Calculated properties

| formula | case | functional | remark | result |
|---|---|---|---|---|
| Al at the coincidence interface of Rh(111) with Ti(0001) | one solute atom per 1.00 nm², matched at 16:13 surface cells, rotated by 13.9°, Ti strained by 1.6% and 1.6% | DFT-r2SCAN | not checked against measurements; an idealized interface, with no sites tried inside the Ti; the conductor would break within itself first | free-surface segregation energy E_seg (substitutional site in bulk Rh → Ti fracture surface, negative if bound) 2.07 eV |
| Pd at the Σ11 (113)[1-10] symmetric tilt grain boundary in fcc Rh | one solute atom per 0.84 nm² | DFT-r2SCAN | not checked against measurements | FS segregation energy with the solute in its most stable site on either fracture surface, substitutional site in bulk Rh as zero (negative = bound) -0.65 eV |